Simulation summary

When vacancy-assisted Zr migration in Mo3 Si1 (Pm-3n) (Mo-site species + V_Mo pair, chemical-potential range cut off by elemental precipitation or spontaneous vacancies, stability against other compounds not imposed) is calculated with RPBE on r²SCAN geometries (remark: the same calculation in r2SCAN missed its lab check; diffusion in real samples may be far faster), the Q with thermal equilibrium vacancies (Mo-rich limit) is 4.83 eV and the Q with thermal equilibrium vacancies (Si-rich limit) is 4.42 eV.
When vacancy-assisted vanadium migration in N1 Nb2 (P-31m) (Nb-site species + V_Nb pair, chemical-potential range cut off by elemental precipitation or spontaneous vacancies, stability against other compounds not imposed) is calculated with DFT (r2SCAN) (remark: this method missed its lab check; diffusion in real samples may be far faster), the Q with thermal equilibrium vacancies (Nb-rich limit) is 5.76 eV and the Q with thermal equilibrium vacancies (N-rich limit) is 4.18 eV.